[revTPSS] CoAsS (space group Pmn2_1), initialized as orthorhombic Pmn2_1 (remark: doubtful: it includes the strain energy of another functional's geometry): energy difference ΔE with respect to the Pca21 phase = 14.68 meV/atom
[r²SCAN] BeSiN2 (space group P3m1): energy difference ΔE with respect to the Pca21 phase = 66.78 meV/atom